When high-temperature La₂WO₆ (for T = 300 K) is calculated with DFT (r2SCAN), the third-order force as a percentage of the second-order force for classical thermal displacements is 14, the percentage of the inverse lifetime of heat-carrying phonons due to four-phonon collisions is 9 and the percentage contribution of tunneling to thermal conductivity is 35.

We ran DFT (r2SCAN) on Eu₂Sn₂O₇ (europium stannate) (space group Fd3̄m, cubic) (for T = 300 K) and found that its third-order force as a percentage of the second-order force for classical thermal displacements is 15, its percentage of the inverse lifetime of heat-carrying phonons due to four-phonon collisions is 4 and its percentage contribution of tunneling to thermal conductivity is 5.

We ran r2SCAN+U on 6H-Ba₃NiRu₂O₉ (for T = 300 K) and found that its third-order force as a percentage of the second-order force for classical thermal displacements is 17, its percentage of the inverse lifetime of heat-carrying phonons due to four-phonon collisions is 7 and its percentage contribution of tunneling to thermal conductivity is 9.

When FeIn₂O₄ (space group I4₁/amd, tetragonal) (for T = 300 K) is calculated with r2SCAN+U, the third-order force as a percentage of the second-order force for classical thermal displacements is 18, the percentage of the inverse lifetime of heat-carrying phonons due to four-phonon collisions is 9 and the percentage contribution of tunneling to thermal conductivity is 4.

When fcc iridium (for T = 300 K) is calculated with DFT (r2SCAN), the third-order force as a percentage of the second-order force for classical thermal displacements is 15, the percentage of the inverse lifetime of heat-carrying phonons due to four-phonon collisions is 37 and the percentage contribution of tunneling to thermal conductivity is 0.00.

When Sr₂FeNbO₆ (strontium iron niobate) (space group P2₁/c, monoclinic) (for T = 300 K) is calculated with r2SCAN+U, the third-order force as a percentage of the second-order force for classical thermal displacements is 14, the percentage of the inverse lifetime of heat-carrying phonons due to four-phonon collisions is 15 and the percentage contribution of tunneling to thermal conductivity is 26.

When ordered Sr₀.₅Ca₀.₅Te (space group R3̄m, rhombohedral) (for T = 600 K) is calculated with r2SCAN+rVV10, the third-order force as a percentage of the second-order force for classical thermal displacements is 28, the percentage of the inverse lifetime of heat-carrying phonons due to four-phonon collisions is 19 and the percentage contribution of tunneling to thermal conductivity is 4.

We ran r2SCAN+rVV10 on Ba₂GeP₂ (space group P2₁/c, monoclinic) (for T = 300 K) and found that its third-order force as a percentage of the second-order force for classical thermal displacements is 19, its percentage of the inverse lifetime of heat-carrying phonons due to four-phonon collisions is 5 and its percentage contribution of tunneling to thermal conductivity is 5.